Simulation summary

ordered Mg0.8Zn0.2Cu (space group P4/mmm, tetragonal) by r²SCAN+D3(BJ)-ATM => near-Fermi-level density of states (DOS, window half-width ≈ 0.4 eV) 0.269 states/eV per atom
Nb6O (space group C2/m, monoclinic) by HSEsol => near-Fermi-level density of states (DOS, window half-width ≈ 0.4 eV) 0.506 states/eV per atom
CoGeMn (space group P31m, trigonal), neutral missing Co atom, 27-atom cell by DFT-r2SCAN (remark: doubtful: it relaxed to a cell whose proportions differ from the given one's by over 8%) => near-Fermi-level density of states (DOS, window half-width ≈ 0.4 eV) 0.290 states/eV per atom, DOS spin polarization near E_F 7.43 %, total magnetization of the cell 39.73 μ_B, maximum local spin moment 3.652 μ_B
Hf3NTi (space group Pm-3m, cubic) by WC => near-Fermi-level density of states (DOS, window half-width ≈ 0.4 eV) 0.922 states/eV per atom
AgCu8NiPt2 (space group P2/m, monoclinic), neutral interstitial C, 24-atom cell by DFT-r2SCAN => near-Fermi-level density of states (DOS, window half-width ≈ 0.4 eV) 0.307 states/eV per atom
Sc6O5 (space group C2/m), F substituting for O (site 3 of 3), 1 in 15 by DFT-HSE06 => near-Fermi-level density of states (DOS, window half-width ≈ 0.4 eV) 0.349 states/eV per atom
L10 AuCu (space group P4/mmm, tetragonal), In atom occupying a Cu lattice site, 1 in 16 by DFT (LDA) => near-Fermi-level density of states (DOS, window half-width ≈ 0.4 eV) 0.295 states/eV per atom
Mn2SiY (space group R3m, rhombohedral), neutral missing Mn atom (site 1 of 2), 32-atom cell by DFT-PBEsol => near-Fermi-level density of states (DOS, window half-width ≈ 0.4 eV) 0.847 states/eV per atom
ScNbGe (space group I4/mmm), neutral Ge vacancy, 30-atom cell by HISS => near-Fermi-level density of states (DOS, window half-width ≈ 0.4 eV) 0.635 states/eV per atom
CrFePd5Pt (space group Amm2, orthorhombic) by DFT-r2SCAN => near-Fermi-level density of states (DOS, window half-width ≈ 0.4 eV) 0.967 states/eV per atom, DOS spin polarization near E_F 16.89 %, maximum local spin moment 3.530 μ_B, enthalpy of mixing ΔH_mix from the P4/mmm end members CrFePt6 and CrFePd6 -9.158 meV/atom
Al4PdSi (space group I41/amd, tetragonal) by TM => near-Fermi-level density of states (DOS, window half-width ≈ 0.4 eV) 0.283 states/eV per atom
C2Ge5PSi6Sn2 (space group P1, triclinic), close pair by DFT-HSE06 => near-Fermi-level density of states (DOS, window half-width ≈ 0.4 eV) 0.116 states/eV per atom
Au3Ba2Si (space group Pmm2, orthorhombic), Ag atom occupying an Au lattice site (next to 2 Si), 1 in 12 by DFT (LDA) => near-Fermi-level density of states (DOS, window half-width ≈ 0.4 eV) 0.554 states/eV per atom
MAX-phase CGaV2, Mo atom occupying a vanadium lattice site, 1 in 16 by HSEsol => near-Fermi-level density of states (DOS, window half-width ≈ 0.4 eV) 0.388 states/eV per atom
La4AlSbSe2 (space group P2/m) by HSE12s => near-Fermi-level density of states (DOS, window half-width ≈ 0.4 eV) 0.389 states/eV per atom
Ge2Ni2Pd (space group P1, triclinic), In atom occupying a Pd lattice site (12-fold site), 1 in 6 by DFT (LDA) => near-Fermi-level density of states (DOS, window half-width ≈ 0.4 eV) 0.449 states/eV per atom